DFT results

Formula, System, Theory, Remark, Difference in gas-referenced transition-state energy between the covered and clean surfaces (covered − clean) [eV]
reaction MoO₂Cl₂* + H* → MoO₂Cl* + HCl* on Mo(321) precovered with 10.8 H per nm², slab area 1.11 × 10⁻¹⁴ cm² per cell, optB88-vdW//rev-vdW-DF2, "the same calculation in rev-vdW-DF2 missed its lab check on clean surfaces' barriers; the layer rearranges into a higher form than its reference, and a lower one may exist; only an estimate, as no saddle converged; the clean surface's value is doubtful", 1.51
N₂H₄* → 2 NH₂* on NH-precovered Rh(111) (7.9 NH/nm²), slab area 1.01 × 10⁻¹⁴ cm² per cell, r²SCAN+rVV10//rev-vdW-DF2, "the same calculation in rev-vdW-DF2 missed its lab check on clean surfaces' barriers; the barrier may be too high, as the path starts above the reactants' lowest state; the layer rearranges into a higher form than its reference, and a lower one may exist; the slab's lower magnetic state isn't used", 1.36
the reaction Si2H6* → SiH3SiH2* + H* on Si-terminated CoSi2(111) precovered with 3.6 CO per nm², 1.12 nm² cell, rev-vdW-DF2, this method missed its lab check on clean surfaces' barriers; the clean surface's value is doubtful; it binds differently on the clean surface, 0.70
reaction Ru(EtCp)(dmpd)* → Ru(dmpd)* + (EtCp)* on Ru(0001) precovered with 5.0 H per nm², "1.59 nm² cell, dmpd: 2,4-dimethylpentadienyl", optB88-vdW//rev-vdW-DF2, the same calculation in rev-vdW-DF2 missed its lab check on clean surfaces' barriers; the search may have missed a lower arrangement of the layer; DFT didn't follow the whole path; the saddle is mainly another motion than the bond's breaking; the clean surface's value is doubtful, 0.20